First-principles data

* clean Ru(10-10) surface, reaction Hf(NMe2)4 → C8H23HfN4* + H* (by C-H scission; Hf(NMe2)4 = tetrakis(dimethylamido)hafnium) at a full inhibitor layer of aniline (bound by aniline → C6H6N* + ½ H2; 3.3 per nm²), 0.92 nm² supercell, gas pressure 10 Pa: transition-state theory on rev-vdW-DF2//r2SCAN+rVV10 (remark: not checked against measurements; an unconfirmed saddle; crowded by its periodic images; its electronic state is in doubt; r2SCAN+rVV10's magnetism here may be an artefact; the inhibitors move aside, over an unknown barrier; with estimated vibrations) log k (base 10, k in s⁻¹) for the surface reaction from the adsorbed state at 250 °C -9.0
* bare W(110), HfCl4 adsorbed on a full inhibitor layer of benzoic acid (bound by PhCOOH → C7H5O2* + ½ H2; 2.0 per nm²), less one molecule per cell,, 1.48 nm² cell: transition-state theory on r2SCAN+rVV10 (remark: not checked against measurements; with estimated vibrations) Arrhenius activation energy for molecular desorption (250 °C) 3.48 eV, log10 of the pre-exponential factor for molecular desorption in s⁻¹ at 250 °C 18.3, log10 k_des (k_des in s⁻¹) for desorption of the intact molecule at 150 °C -23.1, log10 k_des (k_des in s⁻¹) for desorption of the intact molecule at 250 °C -15.2, log10 k_des (k_des in s⁻¹) for desorption of the intact molecule at 350 °C -9.8
* clean TiN(100), reaction MoO2Cl2 → MoO2Cl* + Cl* at a full inhibitor layer of hexafluoroacetylacetone (enol) (bound by Hhfac → C5HO2F6* + ½ H2; 2.8 per nm²), less one molecule per cell,, 1.78 nm² supercell, gas pressure 10 Pa: transition-state theory on rev-vdW-DF2//r2SCAN+rVV10 (remark: not checked against measurements; its electronic state is in doubt; with estimated vibrations) log k (base 10, k in s⁻¹) for the surface reaction from the adsorbed state at 400 °C 7.9
* a-HfO2 with a surface OH coverage of 6.7 per nm², reaction [C8H17O3P]H* + HfCp(NMe2)3 → [C8H17O3P]Hf(C5H5)(NMe2)2* + HNMe2 (HfCp(NMe2)3 = (cyclopentadienyl)tris(dimethylamido)hafnium) at a full inhibitor layer of octylphosphonic acid (bound by OctPO3H2 + OH* → PC8H17O3* + H* + H2O; 5.0 per nm²), less one molecule per cell,, 1.19 nm² supercell, gas pressure 10 Pa: transition-state theory on optB88-vdW//r2SCAN+rVV10 (remark: not checked against measurements; from a constrained structure, not a true saddle; one patch of a glass that a learned potential made; the final products' energy is unknown; the reference layer relaxed to a lower form; with estimated vibrations) log10 of the net rate per site in s⁻¹ at 150 °C, ignoring competing reactions -56.2, log10 of the net rate per site in s⁻¹ at 250 °C, ignoring competing reactions -46.8, log10 of the net rate per site in s⁻¹ at 350 °C, ignoring competing reactions -40.4
* a-SiO2 with a surface OH coverage of 4.1 per nm², reaction O-H* + MoCl5 → O-MoCl4* + HCl at a full inhibitor layer of phenol (bound by phenol + OH* → C6H5O* + H2O; 4.1 per nm²), less one molecule per cell,, 1.45 nm² supercell, gas pressure 10 Pa: transition-state theory on rev-vdW-DF2//r2SCAN+rVV10 (remark: not checked against measurements; one patch of a glass that a learned potential made; the slab has a lower form; with estimated vibrations) log10 of the net rate per site in s⁻¹ at 250 °C, ignoring competing reactions -17.9, log10 of the net rate per site in s⁻¹ at 400 °C, ignoring competing reactions -14.0, log10 of the net rate per site in s⁻¹ at 550 °C, ignoring competing reactions -11.5